With r2SCAN+U+rVV10, we obtain for V$_{2}$O$_{3}$(OH)$_{2}$(20$\bar{1}$) (C2/m, No. 12) (terminated by half a plane of O, with H beneath) a surface formation energy of 0.8 J/m².

With r²SCAN, we obtain for RhPb(10$\bar{1}$1) (P6/mmm, No. 191) (terminated by half a plane of Rh, with Pb beneath) a surface formation energy of 1.1 J/m².

Calculations on fergusonite LaNbO$_{4}$(110) (La-terminated, with O beneath) with r²SCAN yield a surface formation energy of 1.1 J/m².

With r²SCAN, we obtain for Mg$_{2}$NiCu$_{3}$(10$\bar{1}$1) (R$\bar{3}$m, No. 166) (terminated by half a plane of Cu, with Mg beneath) a surface formation energy of 1.5 J/m².

Calculations on ScVPt$_{2}$Sn$_{2}$(010) (Pmn2$_{1}$, No. 31) (ScSn-terminated, with Pt beneath) with r²SCAN yield a surface formation energy of 1.5 J/m².

Calculations on rocksalt NbC(100) (NbC-terminated, with NbC beneath) with r²SCAN yield a surface formation energy of 1.5 J/m². Measurements on NbC (Fm-3m) find a mean surface energy of 2.35 J/m².

With r²SCAN, we obtain for CoGa$_{4}$(110) (Im$\bar{3}$m, No. 229) (terminated by half a plane of Ga, with CoGa$_{2}$ beneath) a surface formation energy of 0.8 J/m².

With r²SCAN, we obtain for K$_{2}$BeF$_{4}$(001) (Pnma, No. 62) (K-terminated, with 2 F beneath) a surface formation energy of 0.3 J/m².

With r²SCAN, we obtain for the (010) surface of Sm2(CN2)3 (C2/m) (ending in Sm2(CN2)3 over Sm2(CN2)3) a surface formation energy of 0.8 J/m².

Calculations on BaPtZnSn$_{2}$(112) (P4/nmm, No. 129) (Pt-terminated, with Sn beneath) with r²SCAN yield a surface formation energy of 0.8 J/m².

Calculations on the (110) facet of Na$_{2}$UO$_{2}$(BO$_{3}$) (Cmcm, No. 63) (O-terminated, with O beneath) with r2SCAN+U yield a surface formation energy of 0.8 J/m².

With r²SCAN, we obtain for CuScOSe(102) (P4/nmm, No. 129) (CuO-terminated, with Se beneath) a surface formation energy of 0.7 J/m².

Calculations on Mo$_{2}$N(011) (Pmmn, No. 59) (Mo-terminated, with MoN beneath) with r²SCAN yield a surface formation energy of 3.3 J/m².

With r2SCAN+rVV10, we obtain for Na$_{4}$Ge$_{2}$Se$_{5}$(001) (P$\bar{1}$, No. 2) (terminated by half a plane of Na, with Se beneath) a surface formation energy of 0.4 J/m².

With r²SCAN, we obtain for Hf$_{6}$CoGa$_{2}$(10$\bar{1}$0) (P$\bar{6}$2m, No. 189) (Hf-terminated, with Ga beneath) a surface formation energy of 1.9 J/m².

With r2SCAN+U, we obtain for NiMn$_{4}$O$_{8}$(20$\bar{1}$) (C2/m, No. 12) (terminated by half a plane of Ni, with 2 O beneath) a surface formation energy of 0.8 J/m².

Calculations on Gd$_{2}$NCl$_{3}$(010) (Pbcn, No. 60) (terminated by 0.5 Cl (out of NCl), with Gd, Cl, NCl$_{0.5}$ (out of NCl) and Cl beneath) with r²SCAN yield a surface formation energy of 0.4 J/m².

With r2SCAN+rVV10, we obtain for Ba$_{3}$AlAs$_{3}$(100) (Cmce, No. 64) (terminated by 2 Ba, with 2 As beneath) a surface formation energy of 0.5 J/m².

With r2SCAN+rVV10, we obtain for Sr$_{3}$ScSb$_{3}$(001) (P2$_{1}$/c, No. 14) (Sr-terminated, with Sb beneath) a surface formation energy of 0.6 J/m².

Calculations on TlF$_{3}$(031) (Pnma, No. 62) (Tl-terminated, with 2 F beneath) with r²SCAN yield a surface formation energy of 0.5 J/m².

Calculations on KGdGeS$_{4}$(10$\bar{1}$) (P2$_{1}$, No. 4) (Gd-terminated, with S beneath) with r2SCAN+rVV10 yield a surface formation energy of 0.5 J/m².

Calculations on the (10-1) surface of GaS2 (P-1) (ending in S over Ga) with r2SCAN+rVV10 yield a surface formation energy of 0.4 J/m².

With r2SCAN+rVV10, we obtain for SrCd$_{2}$As$_{2}$(10$\bar{1}$2) (P$\bar{3}$m1, No. 164) (As-terminated, with Cd beneath) a surface formation energy of 0.8 J/m².

With r2SCAN+rVV10, we obtain for the (111) surface of BaSr5Te6 (C2/m) (ending in Sr2Te2 over BaSrTe2) a surface formation energy of 0.6 J/m².

Calculations on Cd$_{4}$BeS$_{5}$(100) (I$\bar{4}$, No. 82) (Cd-terminated, with S beneath) with r²SCAN yield a surface formation energy of 0.8 J/m².

Calculations on LiCa$_{3}$OsO$_{6}$(10$\bar{1}$1) (R$\bar{3}$c, No. 167) (terminated by half a plane of LiCa, with O beneath) with r²SCAN yield a surface formation energy of 1.7 J/m².

Calculations on BaMnO$_{2}$Se(010) (Cmcm, No. 63) (Se-terminated, with Ba beneath) with r²SCAN yield a surface formation energy of 0.4 J/m².

Calculations on C$_{7}$H$_{7}$LaN$_{2}$O$_{8}$(01$\bar{1}$) (P$\bar{1}$, No. 2) (O-terminated, with H (out of HN), CH, O (out of HO), half a plane of C, CO, H (out of HO), N (out of HN), N and C beneath) with r2SCAN+rVV10 yield a surface formation energy of 0.5 J/m².

With r²SCAN, we obtain for Mg$_{5}$In$_{3}$(111) (Fmmm, No. 69) (terminated by half a plane of In, with Mg, In and Mg beneath) a surface formation energy of 0.7 J/m².

Calculations on CaY$_{2}$Se$_{2}$S$_{2}$(001) (P2/m, No. 10) (terminated by half a plane of Ca, with Se beneath) with r2SCAN+rVV10 yield a surface formation energy of 0.7 J/m².

Calculations on MgInGaF$_{6}$(2$\bar{1}$$\bar{1}$4) (P312, No. 149) (MgInGaF$_{6}$-terminated, with MgInGaF$_{6}$ beneath) with r²SCAN yield a surface formation energy of 0.3 J/m².

Calculations on the (112) surface of MnCrO4 (Cmcm) (ending in O over O) with r2SCAN+U yield a surface formation energy of 0.5 J/m².